Computed values

- spinel cadmium thioaluminate: PET-OMat, on slabs that it relaxed and DFT didn't equilibrium crystal shape (ECS) flatness with MLFF-only slab relaxation 1, equilibrium crystal shape (ECS) elongation from MLIP-only slab relaxations 1